Computed values

Task: estimate the vdW-DF-cx result for Zr2Ti2SiGe in Imma (remark: doubtful: it includes the strain energy of another functional's geometry).
Answer: mixing enthalpy with respect to P4/nmm ZrTiSi and P4/nmm ZrTiGe 0.367 meV per atom